## wurtzite ZnO (P6_3mc, hexagonal), H_i defect, charge +1
DFT (r2SCAN) results
remark: rough, as an atom is too loosely held to be harmonic
stretching force constant between H and O (the nearest O): 46.8 eV/Å²
stretching force constant between H and Zn (the nearest Zn): 0.7 eV/Å²
stretching force constant between H and Zn (the 2nd to 4th nearest Zn): 1.0 eV/Å²

## antipolar orthorhombic Pbca HfO2 with a barium cation fraction of 9.38% and a compensating oxygen-vacancy concentration of 4.69% of O sites, stress-free, one quasi-random Hf29Ba3O61 cell
r²SCAN+rVV10 results
remark: not checked against measurements; a more distorted form of the stress-free polar phase is lower
energy relative to the polar Pca21 phase: -40.6 meV per formula unit

## single Ir atom on freestanding graphene containing a C monovacancy at 4% biaxial tension
RPBE on r²SCAN+rVV10 geometries results
remark: not checked against measurements; leaving the opening costs more
barrier to pass through the sheet from where it lands: 1.89 eV

## the aqueous cleavage of the Al-N bond of [Al(OH)3-NH2]⁻ (a cluster model of AlN in an alkali) by HF with H3O⁺, 3 further explicit waters, etchant at 1 mol/L, its parts already together, a path on which the metal first binds the new group
ωB97M-V/SMD//B3LYP-D4 results
remark: this method missed its lab check; includes the metal's uptake of water; the metal may hold too few waters
Gibbs energy of the reactant complex relative to the separated reactants (25 °C): -131.8 kJ/mol
Gibbs energy of the first transition state relative to the separated reactants (Al-F forms and 3 H transfers, 25 °C): -112.6 kJ/mol
Gibbs energy of the intermediate relative to the separated reactants (with the bond whole and a new group other than water on the metal, 25 °C): -173.3 kJ/mol
Gibbs energy of the second transition state relative to the separated reactants (Al-N breaks, 25 °C): -145.3 kJ/mol
Gibbs energy of the product complex relative to the separated reactants (25 °C): -184.2 kJ/mol

## SiGe:P (F-43m, N_P = 7.3×10²⁰ cm⁻³, 3.12% of Si sites), ordered alloy, periodic array of neutral dopants, at the undoped r2SCAN lattice, no spin-orbit coupling
TASK on r²SCAN geometries results
remark: the same calculation in HSE06 missed its lab check
optical effective mass (undoped host with as many electrons in rigid bands): 0.353 m_e
unscreened plasma energy (undoped host with as many electrons in rigid bands): 1.69 eV

## Cl adatom on OH/H-terminated GaN(10-10) (one OH per top Ga, one H per top N), coverage 1.01 per nm²
r²SCAN+rVV10 results
net Bader charge on the adsorbate: -0.30 e
vacuum level shift on adsorption: 0.38 eV
magnitude of the adsorbate's Hirshfeld spin moment: 0.61 μB

## one Al dopant at a first-layer Nb lattice site of the Nb(110) slab
BEEF-vdW on rescaled rev-vdW-DF2 geometries results
remark: the same calculation in rev-vdW-DF2 missed its lab check on pure metals
substitution energy (Al taken from solid Al, Nb returned to solid Nb): -0.94 eV
segregation energy (from the like site 4.6 Å deep, negative if this site is favored): -0.24 eV

## amorphous Sc2O3, one H2O molecule, at one cell's lowest site, centred 1.94 Å from the nearest atom of the undisturbed glass, closest contact H to O 1.26 Å, at rest
r²SCAN+rVV10 results
remark: a learned potential made the glass; bonds of the glass change; for the intact gas, which may also react with the glass
Bader charge of the molecule: -0.09 e
longest bond length in the molecule: 1.121 Å
largest displacement of an atom of the glass: 0.83 Å
strain energy of the glass: 1.36 eV

## amorphous silicon oxyfluoride (SiOF) whose F atomic fraction is 7% (represented by Si36F8O68), reaction Si-O + HCl → Si-Cl + H-O of one molecule with one Si-O bond, at one 1.59 Å bond picked as typical, with the attacked Si bonded to 1 F and 3 O, and the leaving O to 2 Si at an angle of 153° to the bond
r²SCAN on r²SCAN+rVV10 geometries results
remark: not checked against measurements; the glass is a bond-switching model
energy of the molecule beside the bond before it reacts (relative to the free gas and the empty glass): -0.04 eV

## zincblende InAs, Pd_i defect
DD-RSH-CAM results
remark: a lower state may be missing; spin-orbit coupling matters here, and is left out; less sure for a partly filled d or f shell; a charge may not be stable; this method missed its lab check
transition level above valence band (+1/0): 0.08 eV
transition level below conduction band (+1/0): 0.45 eV

## Si(111) with one H on each top Si atom, etch step (*Si)GeCl3 + HF(g) → *SiH + GeCl3F(g) (HF breaking the last Ge-Si back bond), 1.15 nm² cell
ωB97M-V//r²SCAN+rVV10 results
remark: r2SCAN+rVV10 missed its lab check on barriers
activation barrier (from the adsorbed state): 2.62 eV
transition-state energy (relative to the separated reactants): 2.39 eV
reverse barrier (from the adsorbed products): 2.33 eV

## interstitial molecular O2 in amorphous In-Ga-Zn-O with In:Ga:Zn of 5:1:6, at a site beside a void where it rests at charge 0 as a triplet O2 molecule, with O bonded to no metal, and O bonded to no metal, Fermi level at the conduction band minimum, against O2 gas
HSE06 (relaxed in HSE06) results
remark: a learned potential made the glass; not checked against measurements, and a related check on crystals missed; without dispersion; one site in one model
formation energy (charge 0): 1.33 eV
formation energy (charge -1): 0.53 eV

## amorphous In-Zn mixed oxide with a molar In-to-Zn ratio of 2:1, O atom (bonded to 2 In and 1 Zn; 3.29 Å from the defect) at interstitial H (charge -1; as H on metal; nearest metals In at 1.9 Å, In at 2.1 Å, In at 3.6 Å, In at 3.7 Å and In at 3.8 Å)
HSE06 on r²SCAN geometries results
remark: such values missed their lab check; a learned potential made the glass; usually not the lowest form at this charge
quadrupole coupling C_Q of ¹⁷O: 5.62 MHz

## bare TiN(100) surface, MoOF4 adsorbed on a full inhibitor layer of acetic acid (bound by AcOH → C2H3O2* + ½ H2; 5.6 per nm²), 1.78 nm² cell
transition-state theory on rev-vdW-DF2//r²SCAN+rVV10 results
remark: not checked against measurements; each molecule is taken to wait as the bound ion; its electronic state is in doubt; the adsorbed precursor is ionized, so this holds only at about one per cell; with estimated vibrations
Arrhenius activation energy of molecular desorption (400 °C): 0.93 eV
log10 of the rate constant of molecular desorption in s⁻¹ (250 °C): 6.9
log10 of the rate constant of molecular desorption in s⁻¹ (400 °C): 9.0
log10 of the rate constant of molecular desorption in s⁻¹ (550 °C): 10.2

## the reaction CuCl* + B* → Cu* + BCl* on Cu(111)
rev-vdW-DF2 results
remark: this method missed its lab check; the saddle is only one stage's, and another may be higher; a lower minimum lies just before the saddle; DFT didn't follow the whole path; the top lies below the separated reactants or products
activation barrier from the separately adsorbed reactants: -0.24 eV

## adsorbed layer of CHC on Si-terminated NbSi2(10-12), 1.53 nm² cell
RPBE//rev-vdW-DF2 results
remark: not checked against measurements; the surface itself rearranges; at best metastable in rev-vdW-DF2; lies above a mixture of thinner and denser layers in rev-vdW-DF2
mean formation energy per adsorbate (11.7 per nm², against CH4(g) and H2(g)): 4.08 eV

## low-density amorphous InGaZnO4 (4.75 g/cm³), O atom (bonded to 1 Ga and 3 Zn; 3.41 Å from the defect) at interstitial H (charge -1; as H on metal; nearest metals In at 1.7 Å, Zn at 2.8 Å, Ga at 3.6 Å and Ga at 3.8 Å)
HSE06 on r²SCAN geometries results
remark: such values missed their lab check; a learned potential made the glass; usually not the lowest form at this charge
quadrupole coupling C_Q of ¹⁷O: 3.51 MHz

## β-Si3N4(0001) with 6.0 NH2 and 6.0 NH per nm², band of the antisymmetric deformation of CH3 bonded to N (8 modes per cell) at the reacting site after the step N-H* + HfCp(NMe2)3 → N-Hf(C5H5)(NMe2)2* + HNMe2, 1.5 nm² cell
DFT (PBEsol) results
remark: such values missed their lab check in r2SCAN+rVV10; the product may have lower forms
harmonic wavenumber (intensity-weighted mean): 1411 cm-1

## amorphous HfO2 with 6.7 OH per nm², reaction O-H* + HfCl4 → O-HfCl3* + HCl at a full inhibitor layer of butanethiol (bound by BuSH + OH* → C4H9S* + H2O; 3.3 per nm²), less one molecule per cell,, 1.19 nm² cell, gas at 10 Pa
transition-state theory on rev-vdW-DF2//r²SCAN+rVV10 results
remark: not checked against measurements; one patch of a glass that a learned potential made; the separated products may be too high; with estimated vibrations
Arrhenius activation energy of desorption of the gaseous product (250 °C): 0.34 eV
log10 of the rate constant of desorption of the gaseous product in s⁻¹ (250 °C): 11.0

## cubic Ge (Fd-3m, cubic), titanium at a substitutional germanium site at the extrinsic stacking fault on the (111) plane, charge 0
r²SCAN (VASP) results
remark: not checked against measurements
segregation energy (on the site nearest the fault plane, negative if bound): -0.073 eV
segregation energy (on the lowest site near the fault, negative if bound): -0.115 eV
change in the fault energy per 1% of sites (estimated for a dilute random solution): -7.4 mJ/m²

## gaseous Bi(NMe2)⁺, doublet, cation of: (dimethylamido)bismuth
ωB97X-D3(BJ) results
Hirshfeld charge on the Bi atom: 0.78 e
Hirshfeld charge on the dimethylamido ligand: 0.22 e
Hirshfeld spin population on the Bi atom: 1.05
Hirshfeld spin population on the dimethylamido ligand: -0.05

## polar Pca2₁ phase of ZrO2 with 6.25 cat.% Sc and compensating vacancies on 1.56% of O sites, (111) film at +1% biaxial strain, one quasi-random Zr30Sc2O63 cell
r²SCAN+rVV10 results
mean Bader charge of Sc: 2.12 e
mean Bader charge of Zr: 2.69 e
mean Bader charge of O: -1.35 e

## corundum (Al2O3), Fe_i defect, charge +1, spin 3/2, about Ci symmetry, nucleus: Fe with 6 O at 2.06 to 2.08 Å and 2 Al at 2.19 Å, part of the defect and with the most spin
r²SCAN on HSE06 geometries results
net spin on the atom (in its Voronoi cell): 2.747 electrons

## C_B defect in a freestanding h-BN monolayer
r²SCAN+rVV10 results
remark: such values missed their lab check
transition level above valence band (+1/0): 2.47 eV
transition level relative to the vacuum level (+1/0): -3.57 eV